With a calculation of effective masses (r2SCAN on HSE06's structure, without spin-orbit coupling), we obtain for ordered Ga₀.₂₅Al₀.₇₅N (Pm) a separation ΔE between the top valence band and the next lower band at the hole band edge of 0.01 eV.

With a calculation of effective masses (r2SCAN on HSE06's structure, without spin-orbit coupling), we obtain for ordered Mg₀.₇₅Zn₀.₂₅O (Pm3̄m) a separation ΔE between the top valence band and the next lower band at the hole band edge of 1.85 eV.

With a calculation of effective masses (r2SCAN on HSE06's structure, without spin-orbit coupling), we obtain for CdZn₂S₃ (Cc) a separation ΔE between the top valence band and the next lower band at the hole band edge of 0.00 eV.

With r2SCAN meta-GGA, we obtain for Pb3TeO6 (C2/m) a separation ΔE between the top valence band and the next lower band at the hole band edge of 0.96 eV.

With r2SCAN meta-GGA, we obtain for Bi₄GeS₇ (C2/m) a separation ΔE between the top valence band and the next lower band at the hole band edge of 0.91 eV.

With r2SCAN meta-GGA, we obtain for Pb₃TeSe₂ (P3̄m1) a separation ΔE between the top valence band and the next lower band at the hole band edge of 0.92 eV.

With a calculation of effective masses (r2SCAN on HSE06's structure, without spin-orbit coupling), we obtain for orthorhombic Ba2SiO4 (Pnma) a separation ΔE between the top valence band and the next lower band at the hole band edge of 0.12 eV.

Calculations on NaScP₂S₆ (Fdd2) with a calculation of effective masses (r2SCAN on HSE06's structure, without spin-orbit coupling) yield a separation ΔE between the top valence band and the next lower band at the hole band edge of 0.20 eV.